Computed values

Q: What does DFT-r2SCAN give for trigonal TiSi2C3 (P3m1, #156) (-3% uniaxial strain along [0001])?
A: The calculated direct gap Eg,dir is 1.644 eV.

Q: What does DFT (LDA) give for monoclinic Ir2As2TeSe (P2_1, #4)?
A: The ⟨ε∞⟩ is 19.15 and the static refractive index n(0) averaged over directions is 4.377.

Task: estimate the r2SCAN+SOC result for tetragonal AlSi5Mo2Ru4 (I4/mmm, #139).
Answer: ΔEf -0.49 eV per atom

Task: estimate the DFT (LDA) result for trigonal In2GaN2As (P3m1, #156) (+4.5% shear strain between [1-100] and [11-20]).
Answer: DOS within ~0.2 eV of EF 0.093 states/eV per atom, E(ε) − E(0) 5.946 meV/atom and shear stress τ 2.333 GPa

Q: What does DFT-r2SCAN give for trigonal CoAuAgIn2 (P3m1, #156)?
A: The ΔEf is 0.05 eV per atom.

Task: estimate the DFT-PBEsol result for Ta3Nb2Ag (P4/mmm) (remark: without LO-TO splitting).
Answer: highest-frequency Γ mode without LO–TO splitting 219 cm-1

Q: What does DFT-r2SCAN give for tetragonal NaBaSF (P4/nmm, #129)?
A: The cell volume per atom is 22.6 Å³/atom.

Task: estimate the DFT-HSE06 result for orthorhombic Hg4Se2STe (Amm2, #38).
Answer: energy of mixing ΔE_mix (reference states: Hg4S3Te and Hg4Se3Te, both in space group Amm2) 4.808 meV/atom